[r²SCAN+rVV10] Cd1 Hg2 S1 Se2 (Cm, No. 8): K_0 = 56 GPa
[r²SCAN+rVV10] In3SbS2 (Pmn21): mass per unit volume = 5.97 g/cm3, energy relative to competing phases = 102 meV per atom, crystal binding energy relative to isolated atoms = 3.24 eV/atom, N(E_F) = 0.31 per eV per atom
[r2SCAN meta-GGA] As2 K2 Si1(100) (Ibam, No. 72): specific surface energy = 0.29 J/m^2
[r2SCAN meta-GGA] HfZr2N2 (Immm): magnetic moment = 0.00 μB/atom
[r2SCAN meta-GGA] Sn3 Te4 (C2/m, No. 12): V/N = 32.9 Å^3/atom
[r²SCAN, averaged at 300 K, over all directions] alpha-Al4SiC4: average effective mass of holes = 2.45 m_0
[r²SCAN+rVV10] Pd3 Se8(21-31) (R-3, No. 148): specific surface energy = 0.56 J/m^2
[r2SCAN meta-GGA] C1 Rh3 Sm1(100) (Pm-3m, No. 221): specific surface energy = 1.79 J/m^2
[r2SCAN meta-GGA] ScMg2Cu (I4/mmm): mean formation energy of a set of vacancies = 1.25 eV
[r²SCANh] Ag3 Ge4 La12 Li1 S28 (P3, No. 143): V/N = 23.2 Å^3/atom
[HSEsol] Bi3AlTa12O36 (Cm): calculated E_g^SOC = 4.36 eV, mass per unit volume = 8.39 g/cm3, energy relative to competing phases = 73 meV per atom
[r2SCAN meta-GGA] V6CoPd (Pm-3), (201) surface: work function φ = 4.09 eV
[r²SCAN0] Ca11 O16 Sr4 Ti1 (I4/mmm, No. 139): mass per unit volume = 3.96 g/cm3, energy relative to competing phases = 78 meV per atom
[HSE06 hybrid DFT] Bi15 Cu1 O48 Y16 (P1, No. 1): calculated band gap = 1.66 eV
[r2SCAN meta-GGA] ZrIn (P4/mmm), (110) surface: work function φ = 3.93 eV
[r2SCAN meta-GGA] C1b MnCoSb, V(Co)⁰ center: change in total supercell magnetisation on introducing a vacancy = 1.34 μB
[r2SCAN meta-GGA] Ag2CuTaTe4 (P-42m): G = 13 GPa, elastic modulus (E) = 34 GPa
[r2SCAN meta-GGA] Zr2NbC3 (P-3m1): G = 192 GPa, elastic modulus (E) = 461 GPa
[r²SCAN+rVV10] chalcopyrite silver gallium telluride: magnetic moment = 0.00 μB/atom
[r2SCAN meta-GGA] Cu6 O8 Ta1 (I422, No. 97): maximum magnetic moment on an individual atom = 0.46 μB, magnetization = 0.00 T, abs(P(E_F)) = 0.00 %, FM stabilisation energy against the most favourable competing order = -35 meV per magnetic atom
[r²SCAN+rVV10] Se5 Si1 Tb5(001) (C2/m, No. 12): work function φ = 4.11 eV
[r²SCAN+rVV10] Mg2 Ni3 P1(0001) (R-3m, No. 166), non-spin-polarized: specific surface energy = 1.64 J/m^2
[r2SCAN meta-GGA] Co6 O19 Ra7 (C2/m, No. 12): mass per unit volume = 8.34 g/cm3, energy relative to competing phases = 63 meV per atom, crystal binding energy relative to isolated atoms = 4.86 eV/atom
[r²SCAN+rVV10] Ca5Sn2As6 (Pbam): mass per unit volume = 4.46 g/cm3, energy relative to competing phases = -17 meV per atom, crystal binding energy relative to isolated atoms = 3.85 eV/atom
[r2SCAN meta-GGA] Ta4GeB (P4/nbm), (101) surface: specific surface energy = 2.76 J/m^2
[r2SCAN meta-GGA] Al1 Ni2 Zr1 (Fm-3m, No. 225): magnetic moment = 0.00 μB/atom
[r2SCAN meta-GGA] NdPdSb (P63/mmc): formation enthalpy = -1.19 eV/atom
[r2SCAN meta-GGA] Ni2 Si2 Tb1(103) (I4/mmm, No. 139), non-spin-polarized: specific surface energy = 1.59 J/m^2
[the study of a defect (r²SCAN, against HSE06's band edges)] B4C (Cm), interstitial Se: mid-gap defect formation energy in the most favourable chemical-potential limit = 10.82 eV, midgap interstitial formation energy E_form relative to the elemental phase = 10.49 eV
[the study of doping limits (r²SCAN, against HSE06's band edges)] Ce1 O3 Rb2 (C2/m, No. 12): n-type Fermi-level limit below E_C = 0.17 eV
[r²SCAN+D4] Ga2 S1 Se1 (P-3m1, No. 164): vacuum level offset ΔE_vac between the two sides of an isolated layer = 0.22 eV
[r2SCAN meta-GGA] Au1 Cs3 Sn4 (Pmmn, No. 59): lowest E_f (antisite pair) = 1.46 eV